DFT results

DFT (r2SCAN) run on Fe1 Mn2 S4 (#8) finished: highest spin moment of any atom = 3.862 μ_B
DFT (r2SCAN) run on La8 P8 S1 Se7 (#6) finished: heat of formation = -1.80 eV per atom
DFT (r2SCAN) run on Ge1 La2 Ni2 Si1 (#187), neutral Ge vacancy (VGe), calculated in a cell of 24 atoms finished: average outward displacement of the defect's nearest neighbors = 0.029 Å, maximum host-atom displacement = 0.029 Å
hybrid DFT (HSE06) run on Ga2 In3 P1 Sb4 (#44), (1 0 0) facet, d_slab = 4.4 Å finished: EA = 3.72 eV
HISS run on O8 Sr2 Zr3 (#12) finished: theoretical E_gap = 6.39 eV
DFT-PBEsol run on As4 Cd2 Ge1 (#62), In replacing Ge (InGe), 1 in every 4 substituted finished: substitution energy E_sub = 0.32 eV
DFT-PBEsol run on N1 Ta1 Ti1 (#156), Zr replacing Ti (ZrTi), 11.1% Zr substitution finished: average DOS within approximately ±0.4 eV of the Fermi level = 0.337 states/eV per atom
DFT (LDA) run on Ag1 Ba1 Si1 (#194) finished: average DOS within approximately ±0.2 eV of the Fermi level = 0.830 states/eV per atom
MS1 run on Ca2ScBiO6 (P21/c) finished: electron effective mass = 0.72 m0
DFT-PBEsol run on Ag5 F6 (#12), (0 1 0) facet, d_slab = 4.9 Å finished: average DOS within approximately ±0.2 eV of the Fermi level = 0.698 states/eV per atom
DFT (r2SCAN) run on Co1 H6 K2 O8 P2 (#12), neutral H vacancy (VH) (next to 1 P), calculated in a cell of 38 atoms finished: highest spin moment of any atom = 2.671 μ_B
DFT (r2SCAN) run on Ca1 Co3 O12 V4 (#204), N replacing O (N(O)), 1 in every 24 substituted finished: unit-cell parameter a = 7.313 Å, mean dopant-site bond length (CN = 3) = 1.887 Å, volume change per atom = -0.016 %
DFT (r2SCAN) run on As1 B4 P1 Sb2 (#121), neutral Sb vacancy (VSb), calculated in a cell of 32 atoms finished: average outward displacement of the defect's nearest neighbors = 0.179 Å, maximum host-atom displacement = 0.180 Å
r2SCAN+SOC run on Sc3 Zr1 (#187), (11-20) facet, d_slab = 6.5 Å (remark: doubtful: it includes the strain energy of another functional's geometry) finished: E_surf = 1.38 J/m2
r2SCAN+SOC run on Cu1 Nb5 Pt4 (#123), neutral Nb vacancy (VNb) (site 3 of 3), relative to the pure elements, supercell of 40 atoms (remark: doubtful: it includes the strain energy of another functional's geometry) finished: defect formation enthalpy ΔH_f = 2.43 eV
hybrid DFT (HSE06) run on Ge1 Ti5 (#65), (1 0 0) facet, d_slab = 3.9 Å finished: theoretical E_gap = 0.00 eV
DFT-PBEsol run on C6 Cs2 Fe1 N6 Ni1 (#225), neutral antisite N on the C sublattice (NC), calculated in a cell of 32 atoms finished: total spin magnetic moment of the cell = 3 μ_B, highest spin moment of any atom = 1.479 μ_B
DFT-PBEsol run on Cs3 O4 Pt1 (#139), (1 0 0) facet, d_slab = 10.1 Å finished: WF = 4.34 eV
hybrid DFT (HSE06) run on Ga2 In6 Se7 Te1, neutral antisite Te on the Ga sublattice (TeGa) (next to 1 In, 1 Se and 2 Te) in a sheet, calculated in a cell of 32 atoms finished: theoretical widest gap in the density of states around E_F = 1.200 eV, theoretical energy gap between occupied and unoccupied states = 1.200 eV, total spin magnetic moment of the cell = 1 μ_B, highest spin moment of any atom = 0.313 μ_B
hybrid DFT (HSE06) run on Al1 Cu1 Ir1 Ti1 (#216), Pt replacing Ir (PtIr), 1 in every 8 substituted finished: average DOS within approximately ±0.4 eV of the Fermi level = 0.531 states/eV per atom
r2SCAN+D3(BJ) run on Zr3TaTe8 (R-3m), neutral Te vacancy (next to 3 Zr), 24-atom cell finished: average outward displacement of the defect's nearest neighbors = -0.002 Å, maximum host-atom displacement = 0.047 Å
DFT-PBEsol run on Mo2S2SeTe, sheet (remark: doubtful) finished: ionization potential (IP) = 5.10 eV
DFT (r2SCAN) run on Ag4In5, (100) film, about 10 Å thick, with Sn for the outermost In finished: average DOS within approximately ±0.2 eV of the Fermi level = 0.350 states/eV per atom
DFT (r2SCAN) run on Al3 Fe1 (#136), (0 0 1) facet, d_slab = 12.6 Å finished: avg. NN distance r_NN = 2.331 Å, slab thickness d between the centres of the outermost atoms = 11.96 Å, minimum interatomic distance = 2.298 Å
MS0 run on Au2 Gd2 Sn1 (#127) finished: magnetic moment per atom = 2.90 μB per atom
DFT (r2SCAN) run on V2 W7 (#164), (10-10) facet, d_slab = 7.6 Å finished: avg. NN distance r_NN = 2.552 Å, slab thickness d between the centres of the outermost atoms = 6.108 Å, minimum interatomic distance = 2.455 Å
SOGGA run on La1 Ru1 (#194), (11-20) facet, d_slab = 4.9 Å finished: average DOS within approximately ±0.2 eV of the Fermi level = 0.775 states/eV per atom
DFT (r2SCAN) run on MnGa3 (Fmmm) finished: Debye temperature from elastic constants = 259.1 K
optB88-vdW run on Al3 Au2 Hf2 Rh1 Zr1 (#38), (0 1 0) facet, d_slab = 11.6 Å finished: theoretical E_gap = 0.00 eV
r2SCAN+SOC run on MAX-phase Ta2GaC, Ge replacing C (GeC), 1 in every 8 substituted finished: average DOS within approximately ±0.4 eV of the Fermi level = 0.385 states/eV per atom
N12 run on F6 K1 Pt1 (#148), (11-20) facet, d_slab = 7.4 Å (remark: doubtful: it includes the strain energy of another functional's geometry) finished: E_surf = 0.02 J/m2
DFT (r2SCAN) run on H2 In1 O5 P1 (#2), (0 0 1) facet, d_slab = 13.0 Å finished: ionization potential (IP) = 7.59 eV